We ran PBE0-D3(BJ)/SMD//B3LYP-D4 with 12 explicit outer waters on the aqueous equilibrium [Ga(C10H13N2O8)(H2O)] ⇌ [Ga(C10H12N2O8)]⁻ + H2O + H⁺ (ligand, in any protonation state: ethylenediaminetetraacetate) (remark: the same calculation in ωB97M-V/SMD missed its lab check; the method's mean absolute error on like measurements is 2.2 log units; a structure keeps a stray imaginary mode) and found that its ionisation constant pKa at 25 °C is 1.4.

We ran PBE0-D3(BJ)/SMD//B3LYP-D4 with no outer waters and a literature proton hydration energy on the dissociation of aqueous [RhCl(H2O)5]²⁺ into [RhCl(OH)(H2O)4]⁺ and H⁺ (remark: the same calculation in ωB97M-V/SMD missed its lab check; the method's mean absolute error on like measurements is 4.1 log units) and found that its ionisation constant pKa at 25 °C is -0.2.

When the acid dissociation [Ru(SO$_4$)(H$_2$O)$_5$] ⇌ [Ru(SO$_4$)(OH)(H$_2$O)$_4$]⁻ + H⁺ in water (ligand, in any protonation state: sulfate) is calculated with PBE0-D3(BJ)/SMD//B3LYP-D4 with no outer waters and a literature proton hydration energy (remark: the same calculation in ωB97M-V/SMD missed its lab check; the method's mean absolute error on like measurements is 4.1 log units; a structure keeps a stray imaginary mode), the ionisation constant pKa at 25 °C is 13.9.

When the aqueous-phase process [Sc(C$_3$H$_2$O$_4$)(H$_2$O)$_4$]⁺ + H$_2$O → [Sc(C$_3$H$_2$O$_4$)(OH)(H$_2$O)$_4$] + H⁺ (ligand, in any protonation state: malonate) is calculated with DLPNO-CCSD(T)/CBS//B3LYP-D4 plus ωB97M-V/SMD solvation with no outer waters and a literature proton hydration energy (remark: the same calculation in ωB97M-V/SMD missed its lab check; the method's mean absolute error on like measurements is 4.4 log units), the ionisation constant pKa at 25 °C is 7.5.